{"compound": "Co₃Pt₃Ni (112̄0)", "space_group": "R3m", "system": "6.6 Å film", "method": "GGA-PBEsol", "mean NN distance [Å]": 2.433, "height difference between the highest and lowest nuclei in the film [Å]": 5.361, "minimum atomic pair distance r_min [Å]": 2.277}
{"compound": "ScZnIn", "space_group": "P63mc", "system": "(11-20) surface, 6.7 Å film", "method": "r²SCAN", "mean NN distance [Å]": 2.812, "height difference between the highest and lowest nuclei in the film [Å]": 4.986, "minimum atomic pair distance r_min [Å]": 2.655}
{"compound": "Fe₆Ga₂Al (100)", "space_group": "C2/m", "system": "3.9 Å film", "method": "r²SCAN", "remark": "doubtful: the cells may differ in a second way, such as a distortion that only some of them made, so their differences needn't come from the stated change", "mean NN distance [Å]": 2.493, "height difference between the highest and lowest nuclei in the film [Å]": 2.706, "minimum atomic pair distance r_min [Å]": 2.469}
{"compound": "Ni₂CuIn (100)", "space_group": "I4̄m2", "system": "7.5 Å film", "method": "r²SCAN", "mean NN distance [Å]": 2.512, "height difference between the highest and lowest nuclei in the film [Å]": 6.038, "minimum atomic pair distance r_min [Å]": 2.478}